DFT results

| Compound | Space group | Case | Functional | Remark | Result |
|---|---|---|---|---|---|
| Mg<sub>7</sub>Sn | P-6m2, #187 | - | SCAN | - | formation enthalpy -0.07 eV/atom |
| Ba<sub>3</sub>MoO<sub>6</sub> | C2/m, #12 | (010) in-plane biaxial strain of +2%, no out-of-plane cell relaxation | DFT (r2SCAN) | without LO-TO splitting | ω<sub>max</sub>(Γ) 735 cm⁻¹ |
| PtNi2Pb | I-4m2 | on the lattice of PtNi2Ga | r2SCAN+rVV10 | - | net spin moment 0.00 μ_B/atom |
| Zn2CdC3N6 | C2/m | - | DD-r2SCANH | - | theoretical VBM–CBM gap 4.37 eV |
| Pb<sub>2</sub>Cd<sub>2</sub>S<sub>3</sub>Se | R-3m, #166 | +3.6% [1-100]/[0001] shear strain | DFT (r2SCAN) | without LO-TO splitting | ω<sub>max</sub>(Γ) 253 cm⁻¹ |
| ordered CdS<sub>0.25</sub>Se<sub>0.75</sub> | Pm, #6 | ε<sub>biax</sub> = -0.8% in the (001) plane | DFT (PBEsol) | - | min. optical phonon freq. at Γ (imag. as negative) 32.22 cm⁻¹ |
| InAlSTe | Pm, #6 | ε<sub>biax</sub> = +0.5% in the (001) plane | DFT (PBEsol) | - | energy relative to the unstrained structure 0.172 meV atom⁻¹; mean in-plane stress σ<sub>∥</sub> (positive = tensile) 0.219 GPa |
| ScPt<sub>5</sub>Si | P4/mmm, #123 | - | PET-MAD-S 1.6 (machine-learned potential) | - | min. optical phonon freq. at Γ (imag. as negative) 64.67 cm⁻¹ |
| Ba<sub>2</sub>Rh<sub>2</sub>Si<sub>5</sub>Ge | Amm2, #38 | - | MACE-MPA-0 (machine-learned potential) | - | volume 20.2 Å3/atom |
| Zn<sub>2</sub>Ge<sub>2</sub>P<sub>3</sub>Sb | C2, #5 | - | DFT (PBEsol) | - | bulk modulus B<sub>0</sub> 73 GPa |
| Ba<sub>3</sub>OS<sub>2</sub> | P-3m1, #164 | - | DFT (LDA) | - | m<sub>e</sub>* 0.44 m_0 |
| Sn2SiC | P3m1 | - | hybrid DFT (HSE06) | - | volume 21.2 Å3/atom |
| VWGe<sub>2</sub>Si<sub>2</sub> | C2/m, #12 | - | DFT (PBEsol) | - | electronic density of states near the Fermi level (within about 0.2 eV) 0.352 states/eV per atom; G<sub>Hill</sub> 152.8 GPa; polycrystalline Young's modulus (Hill) 361.0 GPa; unscreened plasma energy averaged over polarisation directions 3.706 eV; (ρλ)_avg over directions 16.92 10⁻¹⁶ Ω m²; Poisson's ratio ν<sub>H</sub> in the Hill approximation 0.181 |
| CsRb2MgBr5 | Immm | -1.5% biaxial strain in the (100) plane | DFT (LDA) | - | volume 33.7 Å3/atom |
| Ba<sub>6</sub>SnS<sub>8</sub> | Fm-3m, #225 | - | PET-MAD-S 1.6 (machine-learned potential) | - | volume 33.5 Å3/atom |
| ordered Al<sub>0.6</sub>Ga<sub>0.4</sub>As | R3m, #160 | - | DFT (r2SCAN) | - | bulk modulus B<sub>0</sub> 75 GPa |